First-principles data

TiC in Fm-3m, cubic, V_C–I complex, I next to 6 Ti and 12 C; r2SCAN+rVV10 on rescaled r2SCAN geometries (remark: not checked against measurements; the small cell strains the interstitial, raising its energy; the small cell strains the trapped impurity, raising its energy); binding energy of interstitial I to the vacancy (positive if they attract, without zero-point energy) 4.13 eV; binding energy of interstitial I to the vacancy (positive if they attract, with zero-point energy from r2SCAN) 4.13 eV